Computed values

TlBa5I4 (I4/m, tetragonal), (110) facet
functional: r2SCAN
work function: 1.82 eV

beta-ThSi2, (21-30) facet
functional: r2SCAN
surface energy: 0.98 J/m2

BaPd2Bi (Pmmn, orthorhombic)
functional: r2SCAN+rVV10, from the Fermi surface
mean plasma frequency: 3.45 eV

RbAgHfSe3 (Cmcm, orthorhombic)
functional: r2SCAN+rVV10
formation energy: -1.20 eV/atom